5-layer stack of MoS2 in AbA BcB CaC AcA CbC stacking, sites lettered from the bottom, anions in capitals; HSE06 on r2SCAN+rVV10 geometries (remark: not checked against measurements); valence-band maximum (VBM) at Γ vs. vacuum above the slab: -5.821 eV; wavefunction weight on layer 1 from the bottom at the valence band edge Ev: 3 %; wavefunction weight on layer 2 from the bottom at the valence band edge Ev: 18 %; wavefunction weight on layer 3 from the bottom at the valence band edge Ev: 36 %; wavefunction weight on layer 4 from the bottom at the valence band edge Ev: 33 %; wavefunction weight on layer 5 from the bottom at the valence band edge Ev: 10 %